Computed values

We ran DFT (r2SCAN) on CdMnPtO6 [P-31c] and found that its formation energy is -1.1 eV/atom.

When K₂AgVSe₄ [Fddd, No. 70] is calculated with r2SCAN+rVV10, the theoretical least direct gap is 1.30 eV.

We ran DFT (r2SCAN) on TiFeRh₆ [P4/mmm, No. 123] and found that its resistivity times mean free path along worst axis is 11.0 ×10⁻¹⁶ Ω m².

When MnCoIrGa [F4̄3m, No. 216] is calculated with DFT (r2SCAN), the absorption of a small sphere in water (400 to 700 nm) is 10 μm²/μm³ and the absorption of a small sphere in water (700 to 1350 nm) is 5.1 μm²/μm³.

When Sc₄Pd₁₅Bi [P4/mmm, No. 123] is calculated with DFT (r2SCAN), the unscreened plasma energy of free electrons is 3.37 eV, the least unscreened plasma energy over polarisations is 2.83 eV, the lowest plasmon is 9.11 eV, the sunlight absorbed by an opaque piece is 44 %, the daylight through a 10 nm film is 13 % and the width of hyperbolic range is 0.00 eV.

When Pd₄Pt₄Sn [I4/mmm, No. 139] is calculated with DFT (r2SCAN), the colour CIELAB (L*) is 85, the colour CIELAB (a*) is 0.00, the colour CIELAB (b*) is 4 and the colour CIELAB (C*) is 4.

When IrPS [Pca21] is calculated with DFT (r2SCAN), the elastic constant (C44) is 110 GPa, the elastic constant (C55) is 110 GPa and the elastic constant (C66) is 111 GPa.

When K2AuP [Cmcm] is calculated with r2SCAN+rVV10 shifted to the HSE06 gap, the refractive index at 589 nm (along a) is 2.60, the refractive index at 589 nm (along b) is 3.34 and the refractive index at 589 nm (along c) is 3.81.

When MgHf₂Zr₂ [Cmcm, No. 63] is calculated with DFT (r2SCAN), the mean Bader basin volume (Mg) is 8.0 Å³, the mean Bader basin volume (Hf) is 25.5 Å³ and the mean Bader basin volume (Zr) is 27.4 Å³.

We ran DFT (r2SCAN) on Y₄ScIr₅ [P4/mmm, No. 123] and found that its nearest neighbours (Sc–Ir) is 2.81 Å and its nearest neighbours (Y–Ir) is 2.94 Å.

We ran DFT (r2SCAN) on Ag8TiSe6 [Pmn21] and found that its nearest neighbours (Ti–Se) is 2.40 Å and its nearest neighbours (Ag–Se) is 2.56 Å.

When Zr8C5 [R-3m] is calculated with DFT (r2SCAN), the shear modulus is 102 GPa, the Young's modulus is 251 GPa, the Poisson ratio is 0.24, the density is 6.27 g/cm³, the hydrostatic bulk modulus is 159 GPa and the universal anisotropy index is 0.21.

We ran r2SCAN+rVV10 on LaInBi2 [P4/mmm] and found that its quadrupole coupling size (In) is 128 MHz, its highest NQR line (In) is 21.3 MHz, its field gradient Vzz (Bi) is 70.0 ×10²¹ V/m², its field gradient's asymmetry (Bi) is 0.00, its quadrupole coupling size (Bi) is 714 MHz and its highest NQR line (Bi) is 119 MHz.

When Zr₂ZnGa [P4/mmm, No. 123] is calculated with DFT (r2SCAN), the unscreened plasma energy of free electrons is 3.92 eV, the least unscreened plasma energy over polarisations is 2.89 eV, the lowest plasmon is 15.65 eV, the sunlight absorbed by an opaque piece is 44 %, the daylight through a 10 nm film is 27 % and the width of hyperbolic range is 0.00 eV.

We ran DFT (r2SCAN) on La2CuZnAs2O2 [P-4m2] and found that its states at the Fermi level per eV per atom of its element (O 2p) is 0.038.

When EuPdAt₄O₁₂ [C2, No. 5] is calculated with DFT (r2SCAN), the field gradient Vzz (Eu) is -16.7 ×10²¹ V/m², the field gradient's asymmetry (Eu) is 0.79, the quadrupole coupling size (Eu) is 365 MHz and the highest NQR line (Eu) is 100 MHz.

When CsCuAs [C2/m, No. 12] is calculated with r2SCAN+rVV10, the volume is 30 Å³/atom.

We ran r2SCAN+rVV10 on Sn5S2Br6 [C2/m] and found that its band centre from the valence band top (filled shells, Br 4p) is -2.52 eV.

We ran DFT (r2SCAN) on Na₃UNp₂N₆ [C2/m, No. 12] and found that its mean Bader charge (Na) is 0.84 e, its mean Bader charge (U) is 2.44 e, its mean Bader charge (Np) is 2.17 e and its mean Bader charge (N) is -1.55 e.

We ran DFT (r2SCAN) on Hf [R3̄m, No. 166] and found that its reflectance (450 nm) is 52 %, its reflectance (550 nm) is 55 %, its reflectance (633 nm) is 55 % and its reflectance (650 nm) is 55 %.

We ran DFT (r2SCAN) on high carnegieite (NaAlSiO₄) and found that its formation energy is -3.0 eV/atom. When NaAlSiO4 (carnegieite) is measured, the formation enthalpy is -2104.3 kJ/mol, or -3.1157 eV/atom (298 K).

We ran r2SCAN+U+rVV10 on FrNiCl3 [P63/mmc] and found that its electron mass (in the ab plane) is 12 m_e and its electron mass (along c) is 19 m_e.

We ran DFT (r2SCAN) on TbFe2Si2 [I4/mmm] and found that its formation energy is -0.6 eV/atom.

When La₂Pt₃ZnAl₄ [P4̄m2, No. 115] is calculated with DFT (r2SCAN), the interband ε2 (0.5 eV) is 76, the interband ε2 (0.75 eV) is 41, the interband ε2 (1 eV) is 26, the interband ε2 (1.25 eV) is 25, the interband ε2 (1.5 eV) is 26 and the interband ε2 (2 eV) is 13.